Computed values

We ran CCSD(T)//PBE0-D3(BJ) on the gas-phase reaction [RhCl(CO)2]2 → 2 RhCl(CO)2 (remark: not checked against measurements) and found that its dissociation enthalpy at 298 K is 261.4 kJ/mol.